Calculated properties

1. SrAgZnSi<sub>2</sub> (#119), In at the Zn position (InZn), 1 out of 5: r2SCAN+rVV10 energy of substitution 0.29 eV
2. Ag<sub>2</sub>HgGeSe<sub>3</sub>Te (#8), Cd at the Ag position (CdAg), 1 out of 8: mBEEF (remark: doubtful: it includes the strain energy of another functional's geometry) energy of substitution -0.47 eV
3. NbNi<sub>5</sub> (#216), Mo at the Nb position (MoNb), 1 out of 4: SevenNet-l3i5 (machine-learned potential) energy of substitution 1.37 eV
4. BaSrGe2 (Pmc21), Rb substituting for Ba, 1 in 8: PET-MAD-S 1.6 (machine-learned potential) energy of substitution 1.33 eV
5. Hf2Cr3Al (R-3m), Zn substituting for Al, 1 in 4: r²SCAN energy of substitution 0.69 eV
6. HfTaNb<sub>2</sub>C<sub>4</sub> (#160), B at the C position (BC) (next to 3 Hf and 3 Nb), 1 out of 16: r²SCAN energy of substitution 0.63 eV
7. RhPtGa<sub>4</sub> (#123), Al at the Ga position (AlGa), 1 out of 16: HSE06 energy of substitution -0.44 eV
8. ScGaAl (#187), Cd at the Ga position (CdGa), 1 out of 12: OFR2 (remark: doubtful: it includes the strain energy of another functional's geometry) energy of substitution 0.63 eV
9. akimotoite (MgSiO<sub>3</sub>) (#148), W at the Si position (WSi), 1 out of 8: r²SCAN (remark: doubtful: the run may have ended in a false, metastable or unconverged electronic or spin state) energy of substitution 4.99 eV
10. stannite Cu<sub>2</sub>CdSnSe<sub>4</sub>, Sc at the Cu position (ScCu), 1 out of 10: r2SCAN+D3(BJ)-ATM (remark: doubtful: it includes the strain energy of another functional's geometry) energy of substitution -1.57 eV
11. Al2BP2As (P3m1), Si substituting for Al (site 4 of 4), 1 in 16: MACE-MPA-0 (machine-learned potential) energy of substitution 0.54 eV
12. Sr2Ag4GaSn3 (C222), La substituting for Sr, 1 in 6: AM05 (remark: doubtful: it includes the strain energy of another functional's geometry) energy of substitution -0.56 eV
13. double perovskite Sr<sub>2</sub>AlNbO<sub>6</sub>, Mo at the Al position (MoAl), 1 out of 4: TM (remark: doubtful: it includes the strain energy of another functional's geometry) energy of substitution 4.57 eV
14. ordered Cd<sub>0.5</sub>Hg<sub>0.5</sub>S (#26), As at the S position (AsS) (site 2 of 2), 1 out of 16: PBEsol energy of substitution 1.90 eV
15. Ti<sub>2</sub>Si<sub>2</sub>MoC<sub>5</sub> (#160), Ga at the Si position (GaSi) (site 2 of 2), 1 out of 8: PBEsol energy of substitution 1.28 eV
16. ordered Ba<sub>0.5</sub>Ca<sub>0.5</sub>IrN (#115), Sr at the Ca position (SrCa), 1 out of 4: rev-vdW-DF2 (remark: doubtful: it includes the strain energy of another functional's geometry) energy of substitution 0.34 eV